Simulation summary

unimolecular rate theory on ωB97M(2)//PBE0-D3(BJ) run on gaseous MoHCp(CO)3, 10 Pa in N2 carrier gas at 100 Pa (remark: the same calculation in ωB97M-V missed its lab check on main-group rates; a ground state's spin is unsure) finished: log10 of an upper bound on the summed rates of all one-step unimolecular decomposition channels in s⁻¹ at 100 °C = -12.3, log10 of an upper bound on the summed rates of all one-step unimolecular decomposition channels in s⁻¹ at 200 °C = -6.0, log10 of an upper bound on the summed rates of all one-step unimolecular decomposition channels in s⁻¹ at 300 °C = -1.8, log10 of an upper bound on the summed rates of all one-step unimolecular decomposition channels in s⁻¹ at 400 °C = 1.1, T(k_tot,upper = 0.01 s⁻¹) for one-step unimolecular decomposition = 295 °C
unimolecular rate theory on CCSD(T)//PBE0-D3(BJ) run on gaseous PtF5, 10 Pa in 100 Pa of N2 (remark: the same calculation in ωB97M-V missed its lab check on main-group rates; the program warned about an electronic state; spin-orbit coupling is treated only roughly) finished: log10 of an upper bound on the summed rates of all one-step unimolecular decomposition channels in s⁻¹ at 100 °C = -5.6, log10 of an upper bound on the summed rates of all one-step unimolecular decomposition channels in s⁻¹ at 200 °C = -1.7, log10 of an upper bound on the summed rates of all one-step unimolecular decomposition channels in s⁻¹ at 300 °C = 0.7, log10 of an upper bound on the summed rates of all one-step unimolecular decomposition channels in s⁻¹ at 400 °C = 2.3, T(k_tot,upper = 0.01 s⁻¹) for one-step unimolecular decomposition = 190 °C
unimolecular rate theory on ωB97M(2)//PBE0-D3(BJ) run on gaseous CH3NHCN, 10 Pa in N2 carrier gas at 100 Pa (remark: the same calculation in ωB97M-V missed its lab check on main-group rates; faster routes may be missing) finished: log10 of an upper bound on the summed rates of all one-step unimolecular decomposition channels in s⁻¹ at 100 °C = -28.0, log10 of an upper bound on the summed rates of all one-step unimolecular decomposition channels in s⁻¹ at 200 °C = -18.6, log10 of an upper bound on the summed rates of all one-step unimolecular decomposition channels in s⁻¹ at 300 °C = -12.5, log10 of an upper bound on the summed rates of all one-step unimolecular decomposition channels in s⁻¹ at 400 °C = -8.4, T(k_tot,upper = 0.01 s⁻¹) for one-step unimolecular decomposition = 670 °C
unimolecular rate theory on ωB97M(2)//PBE0-D3(BJ) run on gaseous SiFI3, 10 Pa in 100 Pa of N2 (remark: the same calculation in ωB97M-V missed its lab check on main-group rates) finished: log10 of an upper bound on the summed rates of all one-step unimolecular decomposition channels in s⁻¹ at 100 °C = -24.5, log10 of an upper bound on the summed rates of all one-step unimolecular decomposition channels in s⁻¹ at 200 °C = -16.4, log10 of an upper bound on the summed rates of all one-step unimolecular decomposition channels in s⁻¹ at 300 °C = -11.2, log10 of an upper bound on the summed rates of all one-step unimolecular decomposition channels in s⁻¹ at 400 °C = -7.6, T(k_tot,upper = 0.01 s⁻¹) for one-step unimolecular decomposition = 675 °C
unimolecular rate theory on r2SCAN-D4//PBE0-D3(BJ) run on gaseous Al(EtCp)Cl2, 10 Pa in N2 carrier gas at 100 Pa (remark: the same calculation in ωB97M-V missed its lab check on main-group rates) finished: log10 of an upper bound on the summed rates of all one-step unimolecular decomposition channels in s⁻¹ at 100 °C = -11.0, log10 of an upper bound on the summed rates of all one-step unimolecular decomposition channels in s⁻¹ at 200 °C = -5.8, log10 of an upper bound on the summed rates of all one-step unimolecular decomposition channels in s⁻¹ at 300 °C = -2.5, log10 of an upper bound on the summed rates of all one-step unimolecular decomposition channels in s⁻¹ at 400 °C = -0.1, T(k_tot,upper = 0.01 s⁻¹) for one-step unimolecular decomposition = 320 °C
unimolecular rate theory on ωB97M-V//PBE0-D3(BJ) run on gaseous MoCp(CO)2(NO), 10 Pa in N2 carrier gas at 100 Pa (remark: this method missed its lab check on main-group rates; a ground state's spin is unsure) finished: log10 of an upper bound on the summed rates of all one-step unimolecular decomposition channels in s⁻¹ at 100 °C = -9.8, log10 of an upper bound on the summed rates of all one-step unimolecular decomposition channels in s⁻¹ at 200 °C = -3.8, log10 of an upper bound on the summed rates of all one-step unimolecular decomposition channels in s⁻¹ at 300 °C = 0.0, log10 of an upper bound on the summed rates of all one-step unimolecular decomposition channels in s⁻¹ at 400 °C = 2.7, T(k_tot,upper = 0.01 s⁻¹) for one-step unimolecular decomposition = 245 °C
unimolecular rate theory on ωB97M-V//PBE0-D3(BJ) run on gaseous SiBr2, 10 Pa in N2 carrier gas at 100 Pa (remark: this method missed its lab check on main-group rates) finished: log10 of an upper bound on the summed rates of all one-step unimolecular decomposition channels in s⁻¹ at 100 °C = -39.8, log10 of an upper bound on the summed rates of all one-step unimolecular decomposition channels in s⁻¹ at 200 °C = -29.4, log10 of an upper bound on the summed rates of all one-step unimolecular decomposition channels in s⁻¹ at 300 °C = -22.6, log10 of an upper bound on the summed rates of all one-step unimolecular decomposition channels in s⁻¹ at 400 °C = -17.9
unimolecular rate theory on PBE0-D3(BJ) run on gaseous Ir(cod)Cp, 10 Pa in 100 Pa of N2, cod: 1,5-cyclooctadiene (remark: the same calculation in ωB97M-V missed its lab check on main-group rates; faster routes may be missing) finished: log10 of an upper bound on the summed rates of all one-step unimolecular decomposition channels in s⁻¹ at 100 °C = -34.1, log10 of an upper bound on the summed rates of all one-step unimolecular decomposition channels in s⁻¹ at 200 °C = -23.2, log10 of an upper bound on the summed rates of all one-step unimolecular decomposition channels in s⁻¹ at 300 °C = -16.1, log10 of an upper bound on the summed rates of all one-step unimolecular decomposition channels in s⁻¹ at 400 °C = -11.0, T(k_tot,upper = 0.01 s⁻¹) for one-step unimolecular decomposition = 705 °C